DFT results

an optimally tuned hybrid (PBE-based) run on monoclinic Be2Ge2As3P (C2, monoclinic) finished: tuned share of exact exchange at short range = 25.3 %, spread of the Wannier function that it's tuned on = 3.09 Å²
r2SCAN meta-GGA run on (201) cubic RaRhP surface (P213, cubic) finished: work function = 2.84 eV
r2SCAN meta-GGA run on orthorhombic HfGeTe3 (Pnma, orthorhombic) finished: electron-phonon coupling λ with 0.05 electrons per atom in r2SCAN = 0.57, logarithmic mean energy of the phonons that couple with 0.05 electrons per atom in r2SCAN = 6.7 meV, superconducting temperature by anisotropic theory with 0.05 electrons per atom in r2SCAN = 1.5 K, superconducting temperature with 0.05 electrons per atom in r2SCAN = 1.3 K
HSE06 hybrid DFT run on hexagonal Bi2Ge2Te5 (remark: without spin-orbit coupling) finished: calculated band gap = 0.91 eV
r2SCAN meta-GGA run on tetragonal Cu2BeGeSe4 (I-42m, tetragonal) finished: calculated Kane energy of the transition across the least direct gap = 1.87 eV
r2SCAN meta-GGA run on Hf3ZnO (Cmcm), (150) surface finished: surface energy = 1.83 J/m²
Ziman's formula (on r²SCAN's electron-phonon coupling, with PBEsol's spin-orbit correction) run on tetragonal V3W5 (P4/mmm, tetragonal) finished: rise of the phonon-limited resistivity with temperature at 300 K = 0.390 % per K
r2SCAN meta-GGA run on tetragonal Mg2SnSiAs4 (I-4, tetragonal) finished: density = 4.04 g/cm³, energy above competing phases = 3 meV/atom, cohesive energy = 3.26 eV/atom
r2SCAN meta-GGA run on hexagonal Lu2NS (P63/mmc, hexagonal) finished: density = 10.12 g/cm³, energy above competing phases = 16 meV/atom, cohesive energy = 6.15 eV/atom, states at Fermi level = 0.33 per eV per atom
r2SCAN meta-GGA run on zinc-blende aluminum phosphide finished: electron-phonon coupling λ with 0.05 holes per atom in r2SCAN = 0.288, logarithmic mean energy of the phonons that couple with 0.05 holes per atom in r2SCAN = 26.6 meV, superconducting temperature by anisotropic theory with 0.05 holes per atom in r2SCAN = 0.0 K, superconducting temperature with 0.05 holes per atom in r2SCAN = 0.0 K
r2SCAN meta-GGA run on Sc6SbSe4 (Cmcm), (001) surface finished: work function = 2.51 eV
r2SCAN meta-GGA run on TiAuGa2 (P4/mmm) finished: calculated band gap = 0.00 eV
HSE06 hybrid DFT run on orthorhombic SrSmAl3O7 (Cmm2, orthorhombic) (remark: 4f levels left out) finished: calculated least direct gap = 6.20 eV
AMSET without the carriers' screening of phonons (r²SCAN's bands fitted to HSE06's, with spin-orbit coupling) run on rhombohedral MgZnTeS (R3m, rhombohedral) finished: mobility of holes at 600 K by AMSET = 32 cm²/(V s), peak power factor with holes at 600 K by AMSET = 7.2 μW/(cm K²), Seebeck coefficient with 10¹⁹ holes per cm³ at 600 K by AMSET = 325 μV/K, peak figure of merit with holes at 600 K for an assumed lattice = 0.35, mobility of holes at 600 K by AMSET along the second-best axis = 47 cm²/(V s), rate at which polar phonons scatter holes in the pure crystal at 600 K = 133.5 per ps
r2SCAN meta-GGA run on tetragonal HfPd15Pb4 (P4/mmm, tetragonal) finished: calculated band gap = 0.00 eV
r²SCAN+rVV10 run on tetragonal Rb2CuBr5 (I4mm, tetragonal) finished: energy of formation = -1.15 eV per atom
r2SCAN meta-GGA run on monoclinic Ba2SrZn2P4 (C2/m, monoclinic) finished: volume = 24.8 Å³ per atom
Boltzmann equation in r²SCAN+rVV10, with Ca's mass set to 137.3 run on anti-K2NiF4-type Ca4Bi2O, temperature: 300, mass of: Ca, mass: 137.3 finished: mean width of the phonons, as a share of their frequency, at 300 K by the Boltzmann equation in r2SCAN, with one element's mass changed = 28.84 %
r2SCAN meta-GGA run on orthorhombic La6BO6N3 (Cmcm, orthorhombic) finished: bulk modulus = 136 GPa
r²SCAN+rVV10 run on Cd4B6O13 (I-43m) finished: shear modulus = 69 GPa, Young's modulus = 184 GPa
HSE06 hybrid DFT run on monoclinic Cu2MgGeSeS3 (Cm, monoclinic) finished: calculated least direct gap = 1.80 eV
r2SCAN meta-GGA run on monoclinic Cs3BAsP (Cc, monoclinic) finished: net moment = 0.00 μB per atom
Meep, on r²SCAN run on Ti6VO12 (R-3) finished: wire-grid extinction ratio at 248 nm = 20.8 dB, wire-grid transmittance at 248 nm = 51 %
r²SCAN with the coupling to phonons run on orthorhombic Ti2BN (Cmcm, orthorhombic) finished: Sommerfeld coefficient γ in r2SCAN, with any correction for spin-orbit coupling = 4.75 mJ/(mol K²)